Calculated properties

| Formula | Space group | Functional | Theoretical widest gap near the Fermi level [eV] | Theoretical gap between filled and empty levels [eV] |
|---|---|---|---|---|
| Ge5Si3 | Amm2 | HSE06 | 0.845 | 0.845 |